DFT results

CaCoGa5 [P4/mmm] by r2SCAN => mean atomic volume 17.1 Å³/atom
GaAl2Se3 [C2/c] by r2SCAN+D4 => E_form -0.79 eV per atom
Ba3Y4O9 (01-12) surface [R3] by r2SCAN => γ_surf 0.94 J m-2
WOS [R3m] by r2SCAN+D4 => bulk modulus B 82 GPa
MgRh2Pb (001) surface [Pmma], sites: 2 by the study of adsorption in the RPA (on RPBE's orbitals and structures) => E_top − E_other for CO (RPA, most favorable other site) -0.45 eV
BaSr2BiI2Br (100) surface [P4/mmm] by r2SCAN => γ_surf 0.28 J m-2
Hf3Ti3C2N3 (10-1) surface [P21/m] by r2SCAN => γ_surf 1.83 J m-2
MnFe3SiTe2Cl2 [P3m1] by r2SCAN => E_form -0.61 eV per atom